First-principles data

crystal; symmetry; system; functional; mean distance to the closest neighbouring atom [angstrom]; shortest Au–neighbor distance in the first coordination shell [angstrom]; maximum first-shell Au–neighbour separation r_max [angstrom]
AuTlTe2; I-4m2; -2.25% biaxial strain in the (001) plane, other dimensions held; PBEsol; 2.839; 2.670; 2.670